Relaxed structures from a DFT study of In on S's site in free-standing monolayer 1T-SnS2

They can include metastable forms and reference structures, such as a clean host or a free molecule. Learned potentials proposed many of the starting structures, and made any amorphous part.

A slab (InS71Sn36, charge +2, net moment 1 μB), relaxed in HSE06:
108
Lattice="21.9573 0 0 -10.9787 19.0156 0 0 0 19" pbc="T T F"
S 3.842 4.331 6.754
S 18.149 4.327 6.762
S 1.878 1.076 6.947
S 0.018 4.155 6.871
S 7.384 4.263 6.944
S 14.605 4.262 6.947
S -1.822 7.413 6.897
S 1.859 7.414 6.895
S 5.547 7.457 6.924
S 16.445 7.463 6.93
S 5.525 1.075 6.97
S 9.171 1.086 6.986
S 12.802 1.095 6.978
S 16.462 1.065 6.985
S 20.127 1.077 6.965
S 10.991 4.268 6.977
S 9.183 7.444 6.971
S 12.808 7.449 6.976
S -3.647 10.597 6.97
S 0.022 10.589 6.956
S 3.688 10.596 6.968
S 7.353 10.599 6.976
S 10.994 10.625 7.012
S 14.639 10.623 6.995
S -5.476 13.768 7.009
S -1.808 13.758 6.991
S 1.859 13.763 6.993
S 5.528 13.764 7.011
S 12.811 13.799 7.047
S -7.307 16.925 7.024
S -3.639 16.923 6.998
S 0.022 16.928 6.995
S 3.682 16.94 7.004
S 7.349 16.929 7.032
S 9.163 13.792 7.05
S 10.994 16.988 7.102
Sn 2.09 3.282 8.051
Sn 19.912 3.289 8.055
Sn -3.684 6.414 8.332
Sn 0.018 6.359 8.312
Sn 3.718 6.405 8.328
Sn 3.722 0.017 8.449
Sn 7.36 0.02 8.438
Sn 10.982 0.026 8.441
Sn 14.594 0.047 8.424
Sn 18.296 0.038 8.434
Sn 5.587 3.197 8.374
Sn 9.183 3.205 8.434
Sn 12.793 3.215 8.43
Sn 16.403 3.209 8.377
Sn 7.361 6.379 8.401
Sn 10.995 6.381 8.436
Sn 14.631 6.39 8.402
Sn -1.811 9.537 8.393
Sn 1.844 9.532 8.391
Sn 5.515 9.537 8.415
Sn 9.177 9.537 8.445
Sn -5.482 9.556 8.421
Sn 12.825 9.551 8.45
Sn -3.636 12.703 8.443
Sn 0.015 12.7 8.433
Sn 3.668 12.694 8.439
Sn 7.337 12.661 8.441
Sn -1.808 15.867 8.447
Sn 1.832 15.869 8.45
Sn 5.485 15.868 8.434
Sn 0.073 0.017 8.545
Sn -7.293 12.711 8.469
Sn 11.005 12.709 8.491
Sn -9.098 15.873 8.525
Sn -5.453 15.87 8.465
Sn 9.168 15.871 8.503
S -1.799 5.188 9.692
S 1.834 5.187 9.688
S 3.622 2.214 9.77
S 18.366 2.211 9.774
S 5.485 5.307 9.804
S 16.505 5.31 9.808
S -3.623 8.445 9.84
S 0.018 8.415 9.816
S 3.659 8.444 9.837
S 10.996 2.146 9.893
S 7.336 2.154 9.88
S 14.653 2.151 9.878
S 9.159 5.321 9.878
S 12.833 5.322 9.879
S 7.326 8.476 9.873
S 10.997 8.486 9.898
S 14.667 8.477 9.878
S -5.454 11.635 9.9
S -1.801 11.619 9.877
S 1.844 11.62 9.875
S 5.5 11.635 9.89
S 9.152 11.652 9.917
S 12.832 11.652 9.925
S -7.272 14.81 9.941
S -3.626 14.81 9.907
S 0.023 14.806 9.899
S 3.681 14.819 9.897
S 7.31 14.83 9.944
S -5.443 18.006 9.906
S -1.803 17.986 9.9
S 1.846 17.992 9.897
S 5.501 18 9.914
S 10.988 14.837 9.958
S -9.026 17.982 9.981
S 9.053 17.968 10.002
In 7.244 16.89 12.246

A slab (InS71Sn36, charge +1), relaxed in HSE06:
108
Lattice="21.9573 0 0 -10.9787 19.0156 0 0 0 19" pbc="T T F"
S 3.844 4.305 6.924
S 18.111 4.305 6.926
S -0.002 4.109 7.01
S 1.916 1.026 7.102
S 20.038 1.026 7.103
S 7.376 4.236 7.133
S 14.579 4.236 7.134
S -1.846 7.381 7.051
S 1.843 7.381 7.05
S 5.537 7.438 7.103
S 16.418 7.438 7.105
S -3.671 10.566 7.144
S -0.001 10.555 7.121
S 3.668 10.567 7.143
S 5.514 1.042 7.175
S 16.44 1.043 7.176
S 9.16 1.057 7.184
S 12.796 1.057 7.184
S 10.978 4.238 7.173
S 9.167 7.428 7.163
S 12.788 7.428 7.164
S 7.341 10.607 7.187
S 10.978 10.614 7.216
S 14.614 10.606 7.188
S -5.498 13.744 7.209
S -1.833 13.725 7.173
S 1.831 13.725 7.173
S 5.496 13.745 7.21
S -3.664 16.886 7.197
S -0.001 16.894 7.182
S 3.662 16.886 7.198
S 9.174 13.806 7.289
S 12.781 13.806 7.289
S -7.339 16.892 7.272
S 7.336 16.893 7.273
S 10.977 17.07 7.475
Sn 2.075 3.227 8.185
Sn 19.881 3.227 8.186
Sn -0.001 6.312 8.451
Sn 3.7 6.372 8.489
Sn 18.255 6.372 8.491
Sn 5.576 3.167 8.56
Sn 9.172 3.177 8.628
Sn 12.783 3.177 8.629
Sn 16.379 3.168 8.562
Sn 7.344 6.359 8.584
Sn 10.977 6.358 8.625
Sn 14.611 6.359 8.585
Sn -1.829 9.499 8.555
Sn 1.827 9.499 8.554
Sn 5.5 9.526 8.596
Sn 9.154 9.531 8.642
Sn 12.801 9.531 8.643
Sn 16.455 9.525 8.597
Sn -3.657 12.672 8.625
Sn -0.001 12.667 8.608
Sn 3.655 12.672 8.625
Sn -1.824 15.836 8.634
Sn 1.822 15.835 8.634
Sn -3.629 19.004 8.634
Sn -0.001 19.006 8.635
Sn 3.627 19.004 8.635
Sn -7.318 12.691 8.674
Sn 7.315 12.692 8.674
Sn 10.978 12.698 8.72
Sn -5.477 15.842 8.684
Sn 5.474 15.843 8.685
Sn -7.284 19.01 8.666
Sn 7.281 19.01 8.667
Sn -0.001 0.239 8.829
Sn -9.144 15.87 8.806
Sn 9.142 15.87 8.806
S -1.812 5.137 9.828
S 1.81 5.137 9.827
S 3.599 2.203 9.957
S 18.356 2.203 9.958
S 5.465 5.282 9.979
S 16.49 5.282 9.981
S -3.635 8.402 10.003
S -0.001 8.366 9.966
S 3.633 8.402 10.001
S -1.819 11.576 10.046
S 1.817 11.576 10.046
S 7.324 2.134 10.073
S 10.977 2.119 10.09
S 14.631 2.134 10.074
S 9.141 5.298 10.066
S 12.814 5.298 10.066
S 7.303 8.446 10.058
S 14.652 8.446 10.059
S 10.977 8.456 10.088
S -5.463 11.59 10.085
S 5.461 11.59 10.084
S 9.135 11.614 10.13
S 12.82 11.614 10.131
S -3.635 14.773 10.1
S -0.001 14.767 10.078
S 3.633 14.773 10.101
S -5.435 17.991 10.109
S -1.815 17.955 10.091
S 1.812 17.955 10.091
S 5.433 17.991 10.11
S -7.269 14.754 10.163
S 7.267 14.754 10.163
S 10.978 14.791 10.231
S -8.913 17.891 10.306
S 8.911 17.891 10.307
In -0.003 0.032 12.076

A slab (InS71Sn36, charge +1), relaxed in HSE06:
108
Lattice="21.9573 0 0 -10.9787 19.0156 0 0 0 19" pbc="T T F"
S 3.84 4.295 6.775
S 18.11 4.301 6.776
S 0.004 4.108 6.861
S -1.848 7.373 6.896
S 1.844 7.373 6.892
S 5.533 7.428 6.938
S 1.89 1.006 7.028
S 5.513 1.033 7.018
S 16.424 1.026 7.009
S 20.047 1.024 6.985
S 9.151 1.055 7
S 12.772 1.066 6.982
S 7.368 4.232 6.968
S 10.97 4.244 6.995
S 14.579 4.235 6.967
S 9.166 7.428 6.999
S 12.786 7.434 7.006
S 16.418 7.438 6.95
S 0 10.546 6.957
S -3.671 10.561 6.987
S 3.671 10.558 6.975
S 7.344 10.588 7.014
S 14.61 10.614 7.041
S -1.832 13.716 7.003
S 1.837 13.719 6.995
S 5.513 13.727 7.033
S -3.662 16.879 7.025
S -0.003 16.889 6.995
S 3.657 16.896 7.004
S 10.976 10.628 7.075
S -5.501 13.739 7.056
S -7.334 16.886 7.117
S 7.348 16.887 7.1
S 9.166 13.812 7.158
S 12.774 13.825 7.166
S 10.977 17.135 7.424
Sn 2.079 3.208 8.049
Sn 19.885 3.207 8.035
Sn -0.002 6.29 8.291
Sn 3.697 6.354 8.333
Sn 18.255 6.361 8.339
Sn 14.568 0.013 8.425
Sn 5.571 3.155 8.408
Sn 12.773 3.185 8.446
Sn 16.38 3.167 8.399
Sn 7.341 6.35 8.419
Sn 14.61 6.36 8.424
Sn -1.83 9.487 8.396
Sn 1.823 9.483 8.389
Sn 5.496 9.506 8.428
Sn 16.455 9.523 8.444
Sn -0.004 12.658 8.436
Sn 3.651 12.659 8.448
Sn 1.813 15.833 8.444
Sn 5.47 15.841 8.449
Sn -0.016 19.008 8.443
Sn 18.291 0.015 8.474
Sn 9.165 3.175 8.452
Sn 10.975 6.357 8.458
Sn 9.159 9.521 8.484
Sn 12.802 9.534 8.493
Sn -7.319 12.699 8.533
Sn -3.659 12.667 8.466
Sn 7.322 12.651 8.495
Sn -5.478 15.845 8.522
Sn -1.829 15.831 8.456
Sn -7.286 19.002 8.532
Sn -3.634 19.001 8.46
Sn 10.985 12.71 8.594
Sn -9.131 15.901 8.691
Sn 9.164 15.891 8.656
Sn 0.083 0.219 9.018
S -1.817 5.122 9.674
S 1.813 5.133 9.678
S 3.638 2.208 9.822
S 18.31 2.197 9.806
S 5.475 5.284 9.821
S 16.476 5.28 9.824
S -3.636 8.396 9.847
S 0 8.357 9.805
S 3.635 8.4 9.838
S 7.34 2.13 9.907
S 10.978 2.114 9.904
S 14.611 2.123 9.892
S 9.144 5.295 9.896
S 12.809 5.294 9.897
S 7.303 8.445 9.893
S 14.649 8.444 9.905
S 10.975 8.453 9.932
S -5.459 11.587 9.933
S -1.813 11.572 9.882
S 1.821 11.575 9.874
S 5.464 11.591 9.91
S -3.625 14.769 9.933
S 0.008 14.766 9.898
S 3.649 14.784 9.901
S -1.804 17.951 9.91
S 1.816 17.957 9.894
S 5.431 17.977 9.919
S 9.12 11.611 9.978
S 12.821 11.61 9.993
S -7.255 14.754 10.025
S 7.247 14.77 9.999
S -5.411 17.982 9.953
S 10.965 14.789 10.106
S -8.884 17.911 10.182
S 8.864 17.891 10.193
In 7.055 16.858 12.225

A slab (InS71Sn36, charge +1), relaxed in HSE06:
108
Lattice="21.9573 0 0 -10.9787 19.0156 0 0 0 19" pbc="T T F"
S 3.846 4.307 7.014
S 18.109 4.304 7.013
S 0.016 4.131 7.073
S -1.849 7.383 7.136
S 1.851 7.388 7.131
S 20.057 1.021 7.208
S 7.374 4.244 7.221
S 14.566 4.258 7.2
S 5.541 7.447 7.186
S 16.419 7.446 7.194
S -3.671 10.571 7.235
S -0.001 10.557 7.204
S 3.671 10.572 7.224
S 1.832 13.729 7.249
S 1.869 1.022 7.27
S 5.509 1.045 7.27
S 9.158 1.066 7.263
S 12.794 1.069 7.255
S 16.448 1.064 7.252
S 10.974 4.252 7.252
S 9.169 7.441 7.25
S 12.786 7.446 7.251
S 7.345 10.616 7.273
S 10.982 10.632 7.315
S 14.614 10.621 7.287
S -1.835 13.728 7.256
S 5.499 13.749 7.288
S -5.5 13.751 7.306
S -3.663 16.892 7.281
S -0.003 16.9 7.255
S 3.661 16.893 7.262
S 7.345 16.882 7.343
S 9.182 13.811 7.378
S 12.783 13.832 7.402
S -7.337 16.903 7.365
S 10.962 17.125 7.635
Sn 19.909 3.219 8.233
Sn 2.083 3.231 8.285
Sn 0.006 6.311 8.521
Sn 16.355 3.191 8.613
Sn 3.707 6.376 8.571
Sn 18.258 6.375 8.575
Sn -1.827 9.503 8.642
Sn 1.83 9.503 8.635
Sn 5.578 3.169 8.656
Sn 9.17 3.185 8.711
Sn 12.776 3.187 8.703
Sn 7.346 6.368 8.669
Sn 10.976 6.37 8.71
Sn 14.606 6.375 8.666
Sn -5.501 9.536 8.69
Sn 5.502 9.533 8.68
Sn 9.157 9.544 8.733
Sn 12.801 9.546 8.738
Sn -3.656 12.681 8.717
Sn 0 12.672 8.688
Sn 3.656 12.679 8.703
Sn -1.824 15.842 8.714
Sn 1.822 15.843 8.704
Sn -3.631 19.011 8.717
Sn -0.004 19.013 8.708
Sn 3.623 19.011 8.699
Sn 7.298 19.003 8.715
Sn -7.318 12.71 8.778
Sn 7.318 12.699 8.759
Sn 10.984 12.717 8.826
Sn -5.477 15.855 8.774
Sn 5.473 15.851 8.753
Sn -7.285 19.011 8.782
Sn -9.135 15.904 8.928
Sn 9.148 15.864 8.895
Sn 0.053 0.21 9.145
S -1.802 5.114 9.896
S 1.808 5.142 9.913
S 0 8.363 10.045
S 14.635 2.148 10.141
S 3.628 2.22 10.06
S 18.376 2.19 10.053
S 5.471 5.295 10.066
S 12.816 5.306 10.146
S 16.49 5.275 10.057
S -3.631 8.4 10.091
S 3.634 8.407 10.083
S 7.305 8.457 10.143
S -1.814 11.58 10.132
S 1.818 11.582 10.125
S 7.336 2.141 10.16
S 10.982 2.126 10.166
S 9.145 5.307 10.15
S 10.979 8.466 10.179
S 14.655 8.45 10.15
S -5.459 11.598 10.18
S 5.46 11.6 10.166
S 9.132 11.625 10.223
S 12.824 11.623 10.234
S -3.629 14.781 10.187
S 0.004 14.775 10.154
S 3.634 14.784 10.172
S 7.264 14.768 10.244
S -5.421 17.994 10.206
S -1.809 17.963 10.169
S 1.812 17.964 10.16
S 5.425 18.007 10.164
S -7.259 14.771 10.27
S 10.973 14.802 10.339
S -8.928 17.942 10.399
S 8.831 17.902 10.426
In 20.477 1.178 11.987

A slab (InS71Sn36, net moment 1 μB), relaxed in HSE06:
108
Lattice="21.9573 0 0 -10.9787 19.0156 0 0 0 19" pbc="T T F"
S 18.075 4.331 7.188
S 20.029 1.046 7.267
S -0.034 4.222 7.251
S 1.994 0.954 7.382
S 12.787 1.067 7.445
S 16.438 1.067 7.403
S 14.553 4.253 7.401
S -1.853 7.401 7.366
S 1.847 7.389 7.389
S 16.41 7.443 7.408
S -3.678 10.566 7.446
S -0.003 10.56 7.414
S 3.66 10.56 7.433
S 1.826 13.724 7.435
S -0.006 16.897 7.448
S 3.651 16.888 7.423
S 5.533 1.039 7.511
S 9.156 1.057 7.481
S 3.7 4.22 7.453
S 7.317 4.223 7.493
S 10.949 4.238 7.472
S 5.492 7.391 7.463
S 9.134 7.409 7.482
S 12.77 7.426 7.461
S 7.323 10.579 7.472
S 10.968 10.599 7.503
S 14.61 10.599 7.488
S -5.492 13.728 7.503
S -1.836 13.723 7.454
S 5.488 13.735 7.453
S 9.171 13.775 7.527
S -7.301 16.87 7.549
S -3.653 16.886 7.489
S 7.331 16.872 7.464
S 12.793 13.79 7.563
S 10.975 17.011 7.667
Sn 19.923 3.254 8.346
Sn 1.9 3.122 8.822
Sn 16.377 3.185 8.793
Sn 0.002 6.305 8.78
Sn 18.262 6.377 8.794
Sn 7.318 19.008 8.831
Sn 9.146 3.171 8.941
Sn 12.775 3.178 8.905
Sn 3.651 6.333 8.901
Sn 7.308 6.342 8.935
Sn 10.957 6.354 8.927
Sn 14.601 6.362 8.875
Sn -1.832 9.502 8.857
Sn 1.82 9.492 8.862
Sn 5.48 9.511 8.902
Sn 9.138 9.523 8.937
Sn 12.789 9.529 8.937
Sn 16.45 9.525 8.905
Sn -3.658 12.67 8.92
Sn -0.002 12.666 8.884
Sn 3.654 12.671 8.888
Sn 7.309 12.689 8.926
Sn -1.825 15.835 8.912
Sn 1.824 15.839 8.882
Sn 5.479 15.852 8.901
Sn -3.635 19.003 8.947
Sn -0.004 19.008 8.909
Sn 3.631 19.007 8.865
Sn 0.119 0.192 8.989
Sn 5.514 3.148 8.957
Sn -7.323 12.692 8.968
Sn 10.975 12.702 8.987
Sn -5.473 15.834 8.972
Sn 9.153 15.867 9.013
Sn -7.272 18.99 8.986
Sn -9.129 15.884 9.066
S -1.845 5.12 10.107
S 18.432 2.181 10.169
S 14.654 2.135 10.319
S 1.779 5.329 10.305
S 16.48 5.264 10.258
S -3.656 8.407 10.311
S -0.029 8.401 10.276
S 3.637 8.45 10.334
S -1.823 11.59 10.338
S 1.818 11.598 10.327
S 0.01 14.774 10.344
S 3.645 14.79 10.34
S 1.824 17.958 10.339
S 5.44 18.007 10.303
S 3.726 2.093 10.416
S 7.356 2.116 10.406
S 10.996 2.112 10.374
S 5.474 5.288 10.375
S 9.147 5.294 10.386
S 12.81 5.293 10.353
S 14.638 8.441 10.357
S 7.302 8.461 10.373
S 10.969 8.458 10.385
S -5.472 11.592 10.385
S 5.464 11.615 10.355
S 9.127 11.624 10.398
S 12.806 11.613 10.416
S -3.628 14.764 10.388
S 7.274 14.773 10.384
S -5.421 17.945 10.419
S -1.799 17.945 10.378
S -7.28 14.751 10.452
S 10.967 14.796 10.472
S -8.988 17.92 10.522
S 8.819 17.884 10.529
In 20.93 1.083 11.812

A slab (InS71Sn36, net moment 1 μB), relaxed in HSE06:
108
Lattice="21.9573 0 0 -10.9787 19.0156 0 0 0 19" pbc="T T F"
S 3.876 4.333 7.128
S 1.924 1.057 7.218
S 0.043 4.218 7.206
S 19.914 0.959 7.271
S -1.852 7.39 7.331
S 1.846 7.409 7.302
S 5.545 7.448 7.346
S 5.506 1.048 7.37
S 9.158 1.06 7.411
S 12.792 1.053 7.444
S 7.39 4.242 7.359
S 11 4.233 7.427
S 14.631 4.221 7.444
S 18.248 4.219 7.394
S 9.181 7.423 7.411
S 12.816 7.408 7.436
S 16.457 7.392 7.413
S -3.67 10.565 7.387
S -0.007 10.569 7.36
S 3.673 10.575 7.389
S 7.344 10.601 7.437
S 14.627 10.583 7.435
S -5.499 13.74 7.426
S -1.838 13.73 7.4
S 1.827 13.73 7.413
S -3.666 16.888 7.405
S -0.007 16.898 7.418
S 16.414 1.038 7.465
S 10.986 10.598 7.461
S 5.486 13.733 7.46
S 9.161 13.782 7.52
S 12.785 13.782 7.504
S -7.34 16.885 7.453
S 3.645 16.884 7.454
S 7.297 16.865 7.517
S 10.965 16.969 7.592
Sn 2.046 3.279 8.326
Sn -0.004 6.314 8.724
Sn 3.694 6.386 8.73
Sn 3.657 -0.001 8.84
Sn -0.076 0.228 8.76
Sn 20.055 3.121 8.754
Sn 5.558 3.174 8.76
Sn -3.655 6.332 8.842
Sn 7.347 6.357 8.82
Sn -1.826 9.494 8.806
Sn 1.826 9.506 8.795
Sn 5.502 9.525 8.847
Sn -0.006 12.669 8.84
Sn -3.647 19.009 8.84
Sn 16.435 3.149 8.904
Sn 9.17 3.176 8.861
Sn 12.802 3.169 8.897
Sn 10.992 6.35 8.879
Sn 14.642 6.339 8.884
Sn -5.486 9.509 8.856
Sn 9.161 9.525 8.89
Sn 12.813 9.519 8.895
Sn -7.316 12.688 8.899
Sn -3.661 12.672 8.852
Sn 3.651 12.671 8.872
Sn 7.315 12.686 8.925
Sn 10.98 12.695 8.949
Sn -1.834 15.84 8.857
Sn 1.815 15.836 8.877
Sn 5.464 15.833 8.941
Sn -5.489 15.85 8.886
Sn -0.008 19.009 8.876
Sn 3.626 19.002 8.909
Sn 7.269 18.996 8.93
Sn -9.155 15.878 8.996
Sn 9.128 15.866 9.021
S 3.544 2.211 10.112
S 1.847 5.152 10.062
S -1.78 5.321 10.241
S 5.47 5.277 10.203
S 0.023 8.406 10.218
S 3.65 8.413 10.249
S 7.297 2.136 10.283
S 10.955 2.116 10.334
S 9.139 5.293 10.305
S 12.806 5.293 10.339
S 16.482 5.284 10.322
S -3.639 8.445 10.28
S 7.312 8.44 10.302
S 10.981 8.452 10.339
S 14.652 8.454 10.328
S -5.469 11.607 10.318
S -1.823 11.593 10.281
S 1.816 11.587 10.287
S 5.464 11.587 10.335
S -3.65 14.785 10.315
S -0.016 14.771 10.31
S 1.79 17.947 10.343
S -5.457 18.003 10.297
S -1.837 17.96 10.311
S 14.599 2.12 10.361
S 18.241 2.091 10.359
S 9.145 11.607 10.373
S 12.822 11.616 10.364
S 7.274 14.739 10.409
S -7.279 14.767 10.365
S 3.619 14.761 10.351
S 10.98 14.793 10.436
S 5.417 17.952 10.375
S -8.912 17.901 10.476
S 8.931 17.875 10.517
In 0.026 0.419 11.872

A slab (InS71Sn36, charge -1), relaxed in HSE06:
108
Lattice="21.9573 0 0 -10.9787 19.0156 0 0 0 19" pbc="T T F"
S 3.883 4.356 7.24
S 1.921 1.079 7.277
S 19.859 0.952 7.427
S 0.052 4.298 7.353
S 5.499 1.055 7.451
S 9.157 1.066 7.507
S 7.396 4.25 7.468
S -1.864 7.392 7.526
S 1.842 7.433 7.456
S 9.191 7.419 7.546
S 5.545 7.454 7.477
S -3.668 10.557 7.533
S -0.017 10.574 7.494
S 3.675 10.578 7.516
S -5.496 13.729 7.531
S -1.842 13.728 7.509
S 1.823 13.731 7.522
S -7.338 16.875 7.525
S -3.668 16.885 7.489
S -0.01 16.901 7.516
S 12.794 1.058 7.568
S 16.408 1.054 7.634
S 11.016 4.236 7.561
S 14.677 4.219 7.642
S 12.838 7.395 7.6
S 16.487 7.357 7.623
S 7.345 10.591 7.565
S 10.995 10.58 7.593
S 14.639 10.558 7.577
S 5.48 13.725 7.574
S 9.155 13.761 7.631
S 12.792 13.755 7.608
S 3.636 16.89 7.568
S 7.277 16.858 7.64
S 10.961 16.888 7.639
S 18.377 4.156 7.776
Sn 2.014 3.316 8.407
Sn -0.104 0.186 8.732
Sn 3.633 0 8.907
Sn 5.539 3.179 8.851
Sn -0.01 6.311 8.909
Sn 3.684 6.398 8.868
Sn 7.345 6.356 8.945
Sn 1.827 9.516 8.929
Sn -1.84 15.844 8.95
Sn -3.657 19.012 8.92
Sn 9.165 3.176 8.97
Sn 12.813 3.164 9.04
Sn 11 6.345 9.022
Sn -5.475 9.499 9.018
Sn -1.823 9.49 8.969
Sn 5.501 9.527 8.979
Sn 9.164 9.521 9.023
Sn 12.82 9.51 9.043
Sn -7.313 12.681 9.013
Sn -3.664 12.671 8.971
Sn -0.008 12.671 8.953
Sn 3.65 12.675 8.987
Sn 7.313 12.684 9.043
Sn 1.815 15.841 8.98
Sn -5.497 15.854 8.971
Sn -0.01 19.012 8.979
Sn 3.632 19.005 9.047
Sn 16.478 3.138 9.142
Sn -3.624 6.308 9.104
Sn 14.663 6.327 9.083
Sn 10.98 12.692 9.064
Sn 5.462 15.831 9.055
Sn -9.159 15.874 9.081
Sn 9.118 15.865 9.121
Sn 7.275 19.004 9.084
Sn -1.756 3.061 9.319
S 3.515 2.211 10.182
S 1.88 5.169 10.213
S 5.475 5.273 10.319
S 7.278 2.134 10.373
S 10.93 2.108 10.448
S 9.133 5.285 10.428
S 3.667 8.428 10.388
S 7.316 8.437 10.432
S 0.051 8.45 10.375
S -5.473 11.628 10.449
S -1.822 11.619 10.412
S 1.822 11.61 10.408
S -3.658 14.8 10.412
S -0.022 14.782 10.411
S -5.462 18.011 10.369
S -1.848 17.963 10.401
S 14.554 2.103 10.525
S 12.788 5.286 10.499
S 10.977 8.45 10.48
S -3.65 8.495 10.466
S 14.645 8.467 10.497
S 5.466 11.591 10.458
S 9.148 11.604 10.495
S 12.821 11.62 10.489
S 7.276 14.724 10.524
S -7.28 14.768 10.455
S 3.612 14.758 10.46
S 10.982 14.788 10.533
S 1.774 17.94 10.454
S 5.401 17.915 10.506
S 16.461 5.292 10.564
S -1.749 5.513 10.559
S -8.86 17.869 10.569
S 18.102 1.983 10.655
S 8.916 17.834 10.652
In 0.036 0.492 11.76

A slab (InS71Sn36, charge -1), relaxed in HSE06:
108
Lattice="21.9573 0 0 -10.9787 19.0156 0 0 0 19" pbc="T T F"
S 1.931 1.086 7.273
S 3.886 4.357 7.25
S 19.856 0.954 7.424
S 0.057 4.296 7.361
S 5.503 1.062 7.452
S 9.16 1.071 7.507
S 7.398 4.251 7.474
S -1.859 7.387 7.519
S 1.847 7.429 7.454
S 9.192 7.418 7.543
S 5.548 7.452 7.479
S -3.664 10.556 7.511
S -0.011 10.572 7.476
S 3.68 10.578 7.507
S -5.494 13.733 7.506
S -1.838 13.732 7.486
S 1.828 13.734 7.506
S -7.337 16.881 7.511
S -3.664 16.892 7.475
S -0.006 16.908 7.506
S 12.797 1.061 7.57
S 16.409 1.056 7.638
S 11.018 4.236 7.563
S 14.679 4.218 7.643
S 12.841 7.392 7.591
S 16.491 7.353 7.613
S 7.348 10.592 7.558
S 10.995 10.581 7.579
S 14.641 10.557 7.556
S 5.484 13.729 7.567
S 9.156 13.765 7.623
S 12.792 13.757 7.589
S 3.641 16.896 7.564
S 7.279 16.862 7.639
S 10.962 16.89 7.628
S 18.379 4.154 7.779
Sn 2.019 3.317 8.42
Sn -0.102 0.189 8.72
Sn 3.635 0.003 8.9
Sn 7.324 -0.001 8.917
Sn 5.542 3.182 8.86
Sn -0.006 6.312 8.91
Sn 3.687 6.399 8.873
Sn 7.348 6.358 8.949
Sn 1.831 9.518 8.919
Sn -3.661 12.673 8.944
Sn -0.005 12.673 8.932
Sn -1.837 15.846 8.932
Sn 10.971 -0.002 8.977
Sn 9.168 3.178 8.975
Sn 12.816 3.166 9.044
Sn 11.003 6.347 9.02
Sn -5.472 9.5 8.999
Sn -1.82 9.491 8.951
Sn 5.505 9.528 8.974
Sn 9.168 9.522 9.015
Sn 12.823 9.511 9.026
Sn -7.31 12.683 8.989
Sn 3.653 12.676 8.975
Sn 7.316 12.686 9.036
Sn 10.983 12.693 9.049
Sn 1.817 15.843 8.969
Sn -5.495 15.856 8.952
Sn 3.634 19.007 9.05
Sn 16.48 3.14 9.146
Sn -3.62 6.308 9.1
Sn 14.667 6.328 9.077
Sn 5.465 15.833 9.052
Sn -9.156 15.875 9.065
Sn 9.122 15.868 9.116
Sn 7.277 19.007 9.085
Sn -1.754 3.058 9.324
S 3.516 2.209 10.189
S 1.883 5.176 10.221
S 5.479 5.276 10.326
S 7.281 2.133 10.377
S 9.138 5.289 10.43
S 3.669 8.434 10.385
S 7.321 8.443 10.429
S 0.052 8.457 10.365
S -5.47 11.631 10.424
S -1.821 11.622 10.389
S 1.822 11.613 10.393
S 5.468 11.594 10.449
S -7.276 14.767 10.435
S -3.656 14.799 10.39
S -0.021 14.781 10.394
S -5.46 18.008 10.36
S -1.846 17.96 10.393
S 10.932 2.108 10.451
S 14.555 2.105 10.529
S 12.792 5.291 10.497
S -3.648 8.501 10.451
S 10.982 8.455 10.471
S 14.649 8.473 10.482
S 9.154 11.607 10.485
S 12.827 11.623 10.47
S 7.28 14.726 10.519
S 3.612 14.757 10.451
S 10.988 14.788 10.521
S 1.775 17.938 10.451
S 5.404 17.915 10.506
S 16.463 5.297 10.563
S -1.747 5.517 10.56
S 8.929 17.839 10.646
S -8.859 17.867 10.56
S 18.102 1.983 10.661
In 0.053 0.496 11.75
